DFT results

cubic Sc4CdZnO8 [F-43m], neutral Sc vacancy, 28-atom simulation cell | PBEsol | total spin moment ms of the cell: 2.985 μ_B | largest atomic spin magnetic moment: 0.454 μ_B
Sn2NiF6, Cr dopant on a Ni site in a sheet, 1-in-4 replacement | LDA+U | total spin moment ms of the cell: 8 μ_B | largest atomic spin magnetic moment: 2.800 μ_B
Sr3Bi2Se6 [R-3m], Sn substituting for Bi, 1 in 6 | PBEsol | total spin moment ms of the cell: 0.968 μ_B | largest atomic spin magnetic moment: 0.244 μ_B
monoclinic InAl3P2As2 [Pm], neutral native P interstitial, 32-atom simulation cell | PBEsol (remark: doubtful) | total spin moment ms of the cell: 0.333 μ_B | largest atomic spin magnetic moment: 0.055 μ_B
cubic Rb2NaAsF6 [Fm-3m], neutral Na vacancy, 40-atom simulation cell | LDA | total spin moment ms of the cell: 1 μ_B | largest atomic spin magnetic moment: 0.111 μ_B
rhombohedral NaLaTi2O6 [R3], neutral Ti vacancy (site 1 of 2), 40-atom simulation cell | LDA | total spin moment ms of the cell: 3.993 μ_B | largest atomic spin magnetic moment: 0.616 μ_B
kesterite Cu2ZnSnSe4, Co dopant on a Cu site (site 1 of 2), 1-in-8 replacement | N12 (remark: doubtful: the moment doesn't fit the electron count, so bands are partly filled on this k-mesh) | total spin moment ms of the cell: 2.37 μ_B | largest atomic spin magnetic moment: 1.863 μ_B
rhombohedral SrBi2TiO6 [R3], Ge dopant on a Bi site (6-fold site), 1-in-6 replacement | r2SCAN+D3(BJ) | total spin moment ms of the cell: 1 μ_B | largest atomic spin magnetic moment: 0.175 μ_B
rhombohedral InAlPSb [R3m], Mg dopant on an In site (next to 4 Sb), 1-in-8 replacement | HSE06 (remark: doubtful) | total spin moment ms of the cell: 0.000 μ_B | largest atomic spin magnetic moment: 0.000 μ_B
cubic BaSrPt [F-43m], Al dopant on a Pt site, 1-in-8 replacement | r2SCAN+rVV10 (remark: doubtful: the moment doesn't fit the electron count, so bands are partly filled on this k-mesh) | total spin moment ms of the cell: 1.75 μ_B | largest atomic spin magnetic moment: 0.324 μ_B
trigonal In2AlPAs2 [P3m1], neutral P vacancy (next to 3 Al and 1 In), 48-atom simulation cell | LDA (remark: doubtful: the moment doesn't fit the electron count, so bands are partly filled on this k-mesh) | total spin moment ms of the cell: 0.773 μ_B | largest atomic spin magnetic moment: 0.146 μ_B
Rb3TaS2Se2 [Fmm2], neutral Rb vacancy (next to 4 S and 2 Se), 32-atom cell | DD-r2SCANH | total spin moment ms of the cell: 1 μ_B | largest atomic spin magnetic moment: 0.156 μ_B